Simulation summary

When Sr2Ca2SnGe in Pmn2_1, orthorhombic is calculated with GGA-PBEsol, the mean nearest-neighbour (NN) distance of germanium for a coordination number of 9 is 3.321 Å.